First-principles data

Calculations on ZnMgI₃Br (P1) with HSE06+D3(BJ) yield a formation enthalpy of -1.25 eV/atom.
Calculations on HfTiW (Imma) with PET-OMat-S (machine-learned potential) yield a formation enthalpy of -0.02 eV/atom.
Calculations on AlAu₂Hf (P6₃/mmc) with HSE06 yield a formation enthalpy of -0.52 eV/atom.
Calculations on SnGaPt₄ (P4/mmm) with MACE-MPA-0 (machine-learned potential) yield a formation enthalpy of -0.44 eV/atom.
With PBEsol, we obtain for SnInSb₂ (R-3m) a formation enthalpy of -0.02 eV/atom.
With rVV10, we obtain for 3R-Ta2CS2 (R-3m) a formation enthalpy of -0.99 eV/atom.
Calculations on Bi₄Sr₄Rb₃K (I4mm) with MACE-MPA-0 (machine-learned potential) yield a formation enthalpy of -0.66 eV/atom.
With r2SCAN+D3(BJ), we obtain for Ru₂MoZr₃Si₃ (Amm2) a formation enthalpy of -0.96 eV/atom.
Calculations on GeSbF₅ (C2/c) with vdW-DF3-opt1 (remark: doubtful: it includes the strain energy of another functional's geometry) yield a formation enthalpy of -2.19 eV/atom.
Calculations on SnZrHf (I4mm) with HSE06 yield a formation enthalpy of -0.43 eV/atom.
Calculations on CdLiSb (F-43m) with LDA yield a formation enthalpy of -0.39 eV/atom.
With PBEsol, we obtain for Ga₂Pd₂ScY (P-3m1) a formation enthalpy of -0.90 eV/atom.
With OFR2, we obtain for WMoSe₃Te (P3m1) (remark: doubtful: it includes the strain energy of another functional's geometry) a formation enthalpy of -0.54 eV/atom.
Calculations on ScCaPO (Pmma) with HSE06 yield a formation enthalpy of -2.28 eV/atom.
Calculations on Cd₂ZnMgTe₂Se₂ (Cm) with LAK (remark: doubtful: it includes the strain energy of another functional's geometry) yield a formation enthalpy of -0.80 eV/atom.
Calculations on Ta2Pd3Ru3Si4 (I4/mmm) with r2SCAN+D3(BJ)-ATM yield a formation enthalpy of -0.39 eV/atom.
With PBEsol, we obtain for KCs₃H₄ (Pm-3m) a formation enthalpy of -0.18 eV/atom.
With LDA, we obtain for Ba3BiO (Pm-3m) a formation enthalpy of -1.67 eV/atom.
With r2SCAN+D3(BJ)-ATM, we obtain for CdZn₂Mg₂O₅ (Cm) (remark: doubtful: it includes the strain energy of another functional's geometry) a formation enthalpy of -2.03 eV/atom.
With r2SCAN+D3(BJ), we obtain for Bi2OS2 (C2/m) a formation enthalpy of -0.77 eV/atom.
With LDA, we obtain for PtTa (P4/mmm) a formation enthalpy of -0.68 eV/atom.
Calculations on TaCs₃Te₂Po₂ (Fmm2) with mBEEF yield a formation enthalpy of -0.80 eV/atom.
Calculations on RhAsSe (P213) with SevenNet-l3i5+D3(BJ) (machine-learned potential) yield a formation enthalpy of -0.63 eV/atom.
Calculations on AlIn₂NAs₂ (I-4m2) with PET-OMAD-S (machine-learned potential) yield a formation enthalpy of -0.09 eV/atom.